An O atom (bonded to 2 In and 1 Ga; 3.44 Å from the defect) at interstitial H (charge +1; as a hydroxyl; nearest metals In at 2.7 Å, In at 2.7 Å, Ga at 2.8 Å, In at 2.8 Å and In at 2.9 Å) in a-In-Ga-O (cation ratio In:Ga = 1:1) was studied in r2SCAN (remark: such values missed their lab check; a learned potential made the glass; includes a lasting rearrangement of the glass), where its quadrupole coupling C_Q of ¹⁷O equals 4.85 MHz and its field-gradient asymmetry η equals 0.70.
Within PBEsol, anatase-type TiO2 with Te occupying 1 of the Ti sites in 16 formula units (fully optimized at 0 GPa, space group P-4m2, anatase prototype axes, a ≤ b) (remark: the same calculation in PBEsol on the r2SCAN+rVV10 structure missed its lab check; functionals give different space groups; the gap is narrow, which makes responses unsure) is found to have an optical permittivity along a of 7.44, an optical permittivity along b of 7.44 and an optical permittivity along c of 6.66.
Within rev-vdW-DF2, isolated yttrium adatom on an unsupported 2H-MoSe2 monolayer (remark: the same atoms are lower as another defect; not checked against measurements) is found to have a binding energy of the free neutral atom to the sheet (positive if bound) of 2.08 eV.
Within HSE06 on r2SCAN geometries, an O atom (bonded to 2 In, 1 Ga and 1 Zn at 1.87 to 2.26 Å) in amorphous oxide with a metal composition of In:Ga:Zn = 2:1:1 (defect-free quenched configuration #3) (remark: such values missed their lab check; a learned potential made the glass) is found to have a quadrupole coupling C_Q of ¹⁷O of 2.29 MHz.
Within harmonic transition-state theory on optB88-vdW//rev-vdW-DF2, dissociation of adsorbed BH2OC(CH3)(CHC(CH3)(O)) into acac* and BH2* on Cu(111) (acac: acetylacetonate) (remark: the same calculation in rev-vdW-DF2 missed its lab check on barriers) is found to have a log10 of the forward rate constant in s⁻¹ (200 °C) of 3.0, a log10 of the forward rate constant in s⁻¹ (300 °C) of 4.8, a log10 of the forward rate constant in s⁻¹ (400 °C) of 6.0, a log10 of the backward rate constant in s⁻¹ (300 °C, per site at unit coverages) of 10.7 and a log10 of the reaction probability per collision from the gas (300 °C) of -10.6.
Within LDA, La-substituted polar orthorhombic ZrO2 with La on 6.25% of cation sites and 1.56% of the O sites vacant to compensate it ((001) thin film under -1% epitaxial strain, equal biaxial, one Zr30La2O63 SQS supercell, single-domain, Cartesian 1 along the longest lattice vector of the polar cell, 3 along +P with fluorite as the zero of polarization) (remark: not checked against measurements) is found to have an elastic constant C11 of 392 GPa, an elastic constant C22 of 362 GPa, an elastic constant C33 of 371 GPa, an elastic constant C23 of 135 GPa, an elastic constant C13 of 137 GPa and an elastic constant C12 of 171 GPa.
Within PBEsol on rescaled r2SCAN geometries, fluorine trapped by the titanium vacancy in TiAl intermetallic [P4/mmm] (F–Ti coordination number 4, V_Ti rearranged to V_Al + Al_Ti, vacancy E_f included, references: HF (giving off H2) for F, the pure element for Ti) (remark: not checked against measurements; run without spin, though r2SCAN would give the crystal moments) is found to have a solution energy (without zero-point energy) of 1.73 eV and a solution energy (with zero-point energy from r2SCAN) of 1.67 eV.
Within rev-vdW-DF2//r2SCAN+rVV10, the reaction C2H5* → H* + C2H4(g) (β-hydride elimination; the group's β H atom goes to a surface Ge atom that is two bonds from its site) at the two atoms of one dimer (Ge-C2H5 and Ge-H) on otherwise bare Si(001)-2×1 with a single-atomic-layer Ge termination (lateral cell area of 2.36 nm²) (remark: not checked against measurements; a spin crossing wasn't calculated; a state with two lone dangling bonds may have a lower, spin-polarized form) is found to have an activation barrier of 1.69 eV and a reverse barrier (from the adsorbed products) of 0.41 eV.